Simulation summary

crystal; space group; theory; energy separation ΔE to the next valence band [eV]
Sr2RhPaO6; Fm-3m; r2SCAN; 0.00
K3Nd2ErO6; C2/m; r2SCAN; 0.00
Na2(BrO3)(ClO3); P21; r2SCAN; 0.00
silver carbonate; C2/c; r2SCAN+rVV10; 0.84